First-principles data

CH3CH(CH3)C(CH3)CH3 adsorbed on the Ru(0001) surface was studied in r2SCAN+rVV10//rev-vdW-DF2 (remark: the same calculation in rev-vdW-DF2 missed its lab check; some starts fell apart, so it may be short-lived), where its formation energy (against CH4(g) and H2(g)) equals 3.35 eV. MoO(OH) adsorbed on Si-terminated Mo3Si(110) was studied in rev-vdW-DF2 (remark: this method missed its lab check), where its formation energy (against Mo(s), H2O(g) and H2(g)) equals -1.36 eV. Within hybrid DFT (HSE06), an O vacancy near an interface of the HfO2/SiO2/Si(110) stack (0.6 Å into the amorphous SiO2 from interface 2, the first interface of SiO2 with HfO2, at a site bonded to 2 Hf + 1 Si, Fermi level at the VBM of Si, against O2 molecules) (remark: one site in one model; not converged with the cell's size; not checked against measurements) is found to have a formation energy (charge +2) of 3.90 eV and a formation energy (charge +1) of 5.27 eV. self-trapped holes (a peroxide at charge +2) in amorphous In-Ga-Zn oxide (In:Ga:Zn = 10:1:1) (mean over sites at the top of the valence band, Fermi level at the conduction band minimum, against the perfect film) was studied in hybrid DFT (HSE06) (remark: a learned potential made the glass; not checked against measurements, and a related check on crystals missed), where its formation energy (charge +2) equals 2.28 eV.